Bi4SiSe7 (P-3m1), Se vacancy, site 2d at 1/3 2/3 0.66 | DD-RSH-CAM (remark: By its imaginary polar vibration the perfect crystal would distort at 0 K, and these numbers are for the undistorted form) | transition level above valence band (+2/0) 0.50 eV | transition level below conduction band (+2/0) 0.17 eV
Zn8PdCo2 (Immm) | r²SCAN with spin–orbit coupling | magnetic anisotropy constant 0.077 MJ/m³ | magnetic anisotropy energy 0.036 meV per magnetic atom
ordered Hf0.25Ti0.75O2 (P-1), Nb-on-Ti substitution (NbTi), 2i site at (0.24, 0.79, 0.03), under the growth conditions most favorable for the defect | r²SCAN with HSE06 band edges (remark: further charges may be stable) | formation energy with Fermi level at valence band top (charge +1) -3.48 eV
OsSrO3 (C2/m), 189Os Mössbauer parameters | r2SCAN | quadrupole coupling (Os) 48.49 mm/s | field gradient Vzz (Os) 68.1 ×10²¹ V/m² | field gradient's asymmetry (Os) 0.03
MoV4S8 (P6_3/mmc) | r2SCAN | rms displacement at 298 K (V, c) 0.066 Å | rms displacement at 298 K (V, perpendicular to c) 0.063 Å | rms displacement at 298 K (Mo, c) 0.060 Å | rms displacement at 298 K (Mo, perpendicular to c) 0.068 Å | rms displacement at 298 K (S, c) 0.071 Å | rms displacement at 298 K (S, perpendicular to c) 0.071 Å
Hf2Ir3Si (R-3m), 193Ir Mössbauer spectrum | r2SCAN | quadrupole splitting (Ir) -2.43 mm/s | field gradient Vzz (Ir) -15.1 ×10²¹ V/m² | field gradient's asymmetry (Ir) 0.52
cubic Sc2O3, Mn-on-Sc substitution (MnSc), Wyckoff position 24d at (0.29, 0, 0.25), chemical potential limit that minimizes the defect formation energy | r²SCAN with HSE06 band edges | formation energy with Fermi level in mid gap 0.53 eV
Y4Ru3Au (P4/mmm), 197Au Mössbauer spectrum | r2SCAN | quadrupole splitting (Au) -1.91 mm/s | field gradient Vzz (Au) -18.1 ×10²¹ V/m² | field gradient's asymmetry (Au) 0.00